| crystal | symmetry | method | result |
|---|---|---|---|
| YWN3 | R3c, #161 | r2SCAN shifted to the HSE06 gap | refractive index at 589 nm (across c) 3.73; refractive index at 589 nm (along c) 3.19 |
| NaLaScNbO6 | C2/m, #12 | r2SCAN shifted to the HSE06 gap | refractive index at 589 nm (nearly perpendicular to the ab plane) 2.08; refractive index at 589 nm (at 6° from a) 2.12; refractive index at 589 nm (along b) 2.13 |
| HoAl3(BO3)4 | R32 | r2SCAN shifted to the HSE06 gap | refractive index at 589 nm (across c) 1.75; refractive index at 589 nm (along c) 1.69 |
| Dy3CoAlS7 | P63, #173 | r2SCAN shifted to the HSE06 gap | refractive index at 589 nm (across c) 2.61; refractive index at 589 nm (along c) 3.35 |
| LiLa4PdO8 | Cmmm, #65 | r2SCAN shifted to the HSE06 gap | refractive index at 589 nm (along a) 1.71; refractive index at 589 nm (along b) 2.03; refractive index at 589 nm (along c) 1.56 |
| RbBa2PtO4 | I4/mmm, #139 | r2SCAN shifted to the HSE06 gap | refractive index at 589 nm (across c) 2.45; refractive index at 589 nm (along c) 2.10 |
| Sr2ZnO2BrCl | I4mm, #107 | r2SCAN shifted to the HSE06 gap | refractive index at 589 nm (across c) 1.90; refractive index at 589 nm (along c) 1.91 |
| KSrCrCl6 | P-31c | r2SCAN+U+rVV10 shifted to the HSE06 gap | refractive index at 589 nm (across c) 1.74; refractive index at 589 nm (along c) 1.72 |
| MgRuNbO6 | P42nm, #102 | r2SCAN shifted to the HSE06 gap | refractive index at 589 nm (across c) 2.85; refractive index at 589 nm (along c) 2.91 |
| MnFe5(PO4)6 | P1, #1 | r2SCAN+U shifted to the HSE06 gap | refractive index at 589 nm (at 55° from b) 1.94; refractive index at 589 nm (at 53° from c) 1.95; refractive index at 589 nm (at 22° from a) 2.02 |
| LaPmO2Cl2 | P4mm | r2SCAN shifted to the HSE06 gap | refractive index at 589 nm (across c) 2.01; refractive index at 589 nm (along c) 1.98 |
| Cs2AuI4 | P4/mmm | r2SCAN+rVV10 shifted to the HSE06 gap | refractive index at 589 nm (across c) 2.10; refractive index at 589 nm (along c) 1.78 |